1. Na at the Cu(111)/Ru(0001) coincidence interface, most stable site, one solute atom per 0.72 nm², matched at 13:12 surface cells, rotated by 16.1°, Ru strained by -2.7% and -2.7%: r2SCAN (remark: an idealized interface, with no sites tried inside the Ru) nearest Ru neighbor distance of the Na solute 2.51 angstrom, nearest Cu neighbor distance of the Na solute 2.57 angstrom, Bader charge of the Na solute 0.74 e, Voronoi volume VV of solute Na 13.6 Å3